tetragonal lutetium digermanate by HSE → computed E_gap 5.67 eV
BaAl₂TiO₆ [#148], keeping the BaAl₂HfO₆ lattice by GGA-PBEsol → lowest photon energy hν with α ≥ 10 μm⁻¹ 3.317 eV, reflectance (589 nm) 13.00 %, optical constant n at 589 nm 2.128, 589 nm extinction coefficient 0.000, optical constant n at 193 nm 2.106, 193 nm extinction coefficient 0.922
Ca₄Mg₂As₂BiSb [#8], +1% strain along [001], no Poisson relaxation by GGA-PBEsol → electron band mass 0.30 m_0
YCuGe [#187] by CHGNet 0.3.0 (machine-learned potential) → average volume per atom 19.4 A^3/atom
MgSnC₂N₄ [#166] by evGW0@r2SCAN → computed minimum direct band gap 3.493 eV
La₈P₄Se₂S [#12] by GGA-PBEsol → average DOS within approximately ±0.4 eV of the Fermi level 0.588 states/eV per atom
In₂Al₄N₃As₃ [#8] by r²SCAN → density ρ 4.791 g/cm^3, mean distance to the closest neighbouring atom 2.117 Å, lattice parameter along the a axis 13.76 Å, cell parameter along the b axis 3.627 Å, lattice constant c 8.714 Å, conventional unit cell angle β 105.6 deg
Ti₂FeIr₂CuGa₂ [#23] by PET-OMat-S (machine-learned potential) → speed of sound (shear waves, polycrystal) 2.366 km s⁻¹, Debye temperature (elastic) 329.3 K
ZrMn₂Zn₃ [#123], -2% biaxial strain parallel to (001) by r²SCAN → strain component in the direction normal to (001) 2.933 %
TaNiPt [#12], 4.5 GPa by GGA-PBEsol → average volume per atom 14.3 A^3/atom
C₁₂H₁₂N₂Se₂ [#2] by GLLB-SC → hole conductivity effective mass (directional harmonic mean) 2.282 m_0
Sr₂MgSn₃ [#8] by vdW-DF3-opt1 → average DOS within approximately ±0.2 eV of the Fermi level 0.263 states/eV per atom